Simulation summary

| Crystal | Symmetry | System | experiment | Functional | Remark | Result |
|---|---|---|---|---|---|---|
| full-Heusler AlFe₂Nb | Fm3̄m, no. 225 | - | - | GGA-PBE | - | lowest optical phonon at the zone centre (negative if imaginary) 227.9 cm⁻¹ |
| VNbO4 | Cmmm | +1.5% biaxial strain in the (001) plane | - | GGA-PBE | - | calculated band gap 0.00 eV |
| tetragonal cesium sodium yttrium chloride | I4/mmm, no. 139 | - | - | HSEsol | - | calculated band gap 6.45 eV |
| KCu4Se3 | P4/mmm | - | - | r²SCAN | - | formation energy -0.46 eV per atom |
| monoclinic InAg | C2/m, no. 12 | (001) in-plane biaxial strain of +1.5% | - | GGA-PBEsol | - | volume 20.6 Å³ per atom |
| cubic MnLa₃Br₃ | Pm3̄m, no. 221 | magnetic moments reversed on every other (111) plane | - | GGA-PBE | - | calculated band gap 0.00 eV |
| wurtzite zinc oxide | - | ε_[112̄0] = -1.5%, uniaxial | unstrained ZnO (zincite, P63mc): a = 3.25, c = 5.19 Å, density = 5.6 g/cm³ | GGA-PBEsol | - | lattice constant a 3.235 Å; lattice constant c 5.235 Å; density 5.761 g/cm³; mean distance to the nearest neighbour 1.966 Å; shortest distance from O to its first shell of neighbours 1.966 Å; longest distance from O to its first shell of neighbours 1.973 Å |
| orthorhombic GaB₃N₃P | Pmm2, no. 25 | under 8 GPa | - | GFN1-xTB (tight binding) | - | calculated band gap 0.79 eV |
| trigonal AlInSb₂ | P3m1, no. 156 | (0001) in-plane biaxial strain of -0.5% | - | HSE | - | calculated smallest direct gap 1.034 eV |
| tetragonal strontium titanate | P4mm, no. 99 | (001) in-plane biaxial strain of -0.8% | - | r²SCAN | doubtful | hole mass (harmonic mean over directions) 1.182 m_e |
| lanthanum tritelluride | - | 2D slab, +0.5% in-plane biaxial strain | - | PET-MAD-S 1.6 (machine-learned potential) | - | energy relative to the unstrained cell 0.641 meV/atom; mean in-plane stress, positive in tension 0.817 N/m |
| triclinic tungsten trioxide | P1, no. 1 | (001) in-plane biaxial strain of -2.25% | unstrained WO3 (P21/c): electron mass = 0.9 m_e (298 K, approximate value) | GGA-PBE | doubtful | electron effective mass 2.23 electron masses |
| trigonal AlGa | P3̄m1, no. 164 | (0001) in-plane biaxial strain of +1.2% | - | GGA-PBE | - | strain normal to the (0001) plane -0.684 % |
| orthorhombic Ga₃PAs₂ | Imm2, no. 44 | - | - | GFN1-xTB (tight binding) | - | volume 23.5 Å³ per atom |
| In5P4As | R3m | - | - | GGA-PBE | - | density 4.744 g/cm³; mean distance to the nearest neighbour 2.588 Å; lattice constant a 4.245 Å; lattice constant c 52.00 Å; mean distance from the In site to its 4 nearest neighbours 2.600 Å |
| monoclinic MoWNb₂ | P2/m, no. 10 | - | - | PET-OMat-S (machine-learned potential) | without LO-TO splitting | highest zone-center phonon 260 cm⁻¹ |
| trigonal Zr₂TiN₃ | P3̄m1, no. 164 | - | - | AM05 | - | density of states within about 0.2 eV of the Fermi level 0.355 states/eV per atom |
| tetragonal InAgZr₂ | P4mm, no. 99 | - | - | LDA | without LO-TO splitting | highest zone-center phonon 189 cm⁻¹ |
| AlB3N4 | Pmm2 | at 3 GPa | - | LDA | - | calculated band gap 1.86 eV |
| monoclinic AlGaSe₃ | Cm, no. 8 | - | - | GGA-PBEsol | - | volume 22.1 Å³ per atom |
| monoclinic SnSi₁₁ | C2, no. 5 | - | - | PET-OMat-S (machine-learned potential) | without LO-TO splitting | highest zone-center phonon 496 cm⁻¹ |
| hexagonal boron nitride | - | - | band gap = 5.8 eV (hexagonal (h-BN), reflection) | GW (G0W0 from LDA) | - | calculated band gap 4.95 eV |
| Ge2SiC | P-6m2 | at 1 GPa | - | r2SCAN+D3(BJ) | - | lattice constant a 3.649 Å; lattice constant c 7.139 Å; density 3.738 g/cm³; mean distance to the nearest neighbour 2.107 Å; shortest distance from Ge to its first shell of neighbours 2.107 Å; longest distance from Ge to its first shell of neighbours 2.107 Å |
| MnFe6Pt2Pd | P4mm | - | - | GGA-PBE | - | density of states within about 0.2 eV of the Fermi level 0.850 states/eV per atom; spin polarisation near the Fermi level -12.35 %; largest spin moment on one atom 2.909 μB |
| NbP | P-6m2 | -2.25% biaxial strain in the (10-10) plane, other dimensions held | - | optB88-vdW | - | lowest optical phonon at the zone centre (negative if imaginary) 359.8 cm⁻¹ |
| tetragonal AlGa₃P₂As₂ | P4̄m2, no. 115 | - | - | SevenNet-l3i5 (machine-learned potential) | - | elastic constant C44 45.63 GPa |
| indium monoselenide | - | 2D slab | - | HSE | - | calculated smallest direct gap 2.887 eV |
| orthorhombic SiSn | Fmmm, no. 69 | (010) in-plane biaxial strain of -2.4% | - | rSCAN | without LO-TO splitting | highest zone-center phonon 448 cm⁻¹ |
| rhombohedral AlGa₂ScO₆ | R3, no. 146 | (0001) in-plane biaxial strain of -1.5% | - | HSEsol | - | calculated smallest direct gap 5.644 eV |
| In3AlB2N6 | Cm | at 2.5 GPa | - | r²SCAN | - | calculated band gap 1.04 eV |
| tetragonal Nb₂SrBaO₆ | P4/mmm, no. 123 | - | - | PBE+rVV10L | doubtful | density of states within about 0.2 eV of the Fermi level 0.256 states/eV per atom |
| monoclinic SnSi₂Ge₃ | Cm, no. 8 | Cm-ordered | - | PBE+SOC | doubtful: it includes the strain energy of another functional's geometry | formation energy 0.08 eV per atom |